First-principles data

PBEsol gives tetragonal Br2Li4O in I4/mmm, no. 139 (under uniaxial strain of +0.75% in the [110] direction) a V/N of 14.7 A^3/atom.